According to DFT-HSE06, BaNiS2 (I2_12_12_1) has a net spin moment of 0.00 μB per atom.
At the r2SCAN+rVV10 level, SrCdSb2 (C2/m) shows a net spin moment of 0.00 μB per atom.
At the DFT-r2SCAN level, Cs2Zn3N2S (P1) shows a net spin moment of 0.00 μB per atom.
At the HSEsol level, ZnBeTe2 (I-42d) shows a net spin moment of 0.00 μB per atom.